First-principles data

compound, symmetry, system, functional, remark, result
Sr5In2Bi6, Pbam, -, r²SCAN+rVV10, -, ratio of the second-greatest to the greatest of the three principal plasma energies 0.97; share of sunlight that a flat surface absorbs 61 %; transmittance of daylight through a film 10 nm thick 30 %; plasmonic quality −ε1/ε2 at 1550 nm 0.00; reflectance at 1550 nm 30 %; contrast of the reflectance between polarisations at 1550 nm 8 points
In3Sb5O12, I-43m, -, G0W0 from r²SCAN (with r²SCAN's spin-orbit coupling added), -, calculated least direct gap by G0W0 with spin-orbit coupling 4.01 eV; calculated excess of the least direct gap over the band gap by G0W0 with spin-orbit coupling 0.00 eV
ZrCuSn2 (113), No. 129, -, r2SCAN, -, surface energy 1.1 J/m2
ordered Mg0.8Zn0.2Se, No. 160, -, r²SCAN+rVV10, -, lattice thermal conductivity in its best direction at 300 K by the Boltzmann equation in r2SCAN 15.03 W/(m K); rise in the lattice thermal conductivity in r2SCAN with dispersion forces at 300 K with one isotope of each element 7.0 %
PdInSn2 (221), No. 123, -, r²SCAN+rVV10, perhaps lowered by a distortion, surface energy 0.2 J/m2
CuCrTeO6, No. 34, -, r²SCAN+U, -, density 6.08 g/cm³; energy above competing phases 4 meV/atom; states at Fermi level 0.09 per eV per atom
Sr2Sc2Ge2O, No. 139, -, Boltzmann equation in r²SCAN, -, "share of the lattice thermal conductivity that is tunnelling between modes at 300 K by the Boltzmann equation in r2SCAN 2.04 %; mean width of the phonons, as a share of their frequency, at 300 K by the Boltzmann equation in r2SCAN 1.17 %"
Mn3Ru, No. 123, -, "r²SCAN+DMFT at 600 K with a fixed double counting, paramagnetic, with an assumed rate for phonons", -, resistivity at 600 K by DMFT 98 μΩ cm; paramagnet's Seebeck coefficient at 600 K by DMFT -1 μV/K
α-Nb2C (100), No. 62, -, r2SCAN, -, surface energy 3.3 J/m2
Sc3Ir3Ge2B, No. 189, -, r2SCAN, -, bulk modulus 179 GPa
Rh2ZnH2, No. 139, gap: HSE06, an index that was given by hand, with an index that was given by hand, mask's difference in best focus between two pitches 7.2 nm; thickness for an optical density of 3 at 193 nm 81 nm; contrast of the mask's dense lines 99.7 %; film's refractive index n at 193 nm 2.00; film's extinction coefficient k at 193 nm 1.30
tetragonal ZrOS, -, -, r²SCAN+rVV10, -, magnetic moment 0.0 μB/atom